First-principles data

| Crystal | Space group | Functional | Incompressibility [GPa] |
|---|---|---|---|
| LaPd2Pb | P4/mmm | GGA-PBEsol | 94 |